Calculated properties

crystal & symmetry & case & theory & remark & result \\
\hline
Nb2Mo4IrAl & #6 & neutral vacancy on the Al sublattice, cell size N_atoms = 32 & r²SCAN+SOC & - & electronic density of states near the Fermi level (within about 0.4 eV) 0.941 states/eV per atom \\
TaRu3Si2 & #123 & - & HISS & - & electronic density of states near the Fermi level (within about 0.4 eV) 0.374 states/eV per atom \\
VWGeSi3 & #99 & Ga replacing Ge, 1/4 substitution & r²SCAN & - & electronic density of states near the Fermi level (within about 0.4 eV) 0.324 states/eV per atom \\
ZrTiW2Si8 & C222 & - & r²SCAN-L & - & electronic density of states near the Fermi level (within about 0.4 eV) 0.309 states/eV per atom \\
SrMg2Sn2 & #67 & Al replacing Sn (4-fold site), 1/12 substitution & PBEsol & - & electronic density of states near the Fermi level (within about 0.4 eV) 0.225 states/eV per atom \\
TaW4N5 & #8 & - & r²SCAN+SOC & - & electronic density of states near the Fermi level (within about 0.4 eV) 0.462 states/eV per atom \\
Zr2CrZn & P4/mmm & Ni substituting for Cr, 1 in 8 & r²SCAN & - & electronic density of states near the Fermi level (within about 0.4 eV) 0.786 states/eV per atom; spin polarisation of the electronic states near the Fermi level -28.92 %; maximum spin magnetic moment on a single atom 2.924 μ_B \\
WGe2 & I4/mmm & Sb substituting for W, 1 in 9 & SOGGA11 & - & electronic density of states near the Fermi level (within about 0.4 eV) 0.320 states/eV per atom \\
Hf2ZrNi4Si4 & #12 & neutral vacancy on the Ni sublattice, cell size N_atoms = 33 & r²SCAN+rVV10 & - & electronic density of states near the Fermi level (within about 0.4 eV) 0.366 states/eV per atom \\
MnCoNi2 & #123 & vanadium replacing Mn, 1/8 substitution & r²SCAN+rVV10 & doubtful & electronic density of states near the Fermi level (within about 0.4 eV) 0.640 states/eV per atom; spin polarisation of the electronic states near the Fermi level -36.56 %; total spin magnetic moment of the cell 46.9 μ_B; maximum spin magnetic moment on a single atom 3.596 μ_B \\
Si7C & #8 & - & PBEsol & - & electronic density of states near the Fermi level (within about 0.4 eV) 0.108 states/eV per atom \\
CoNiAuCuN & Pmmm & - & TASK & - & electronic density of states near the Fermi level (within about 0.4 eV) 0.535 states/eV per atom; spin polarisation of the electronic states near the Fermi level -59.61 %; maximum spin magnetic moment on a single atom 1.805 μ_B \\